DFT results

Na substituting for Sr (NaSr) in Bi₂O₁₂SnSr₅ [No. 14] was studied in derived from HSE06, and from the study of a defect (r2SCAN, against HSE06's band edges), where its energy distance of the dopant acceptor level from the valence or conduction band edge, whichever is closer equals 1.01 eV.